DFT (r2SCAN) predicts that Ti3Ir2Zn (P-3m1) has an interband contribution to ε2 at 3 eV of 18 and an interband contribution to ε2 at 5 eV of 12.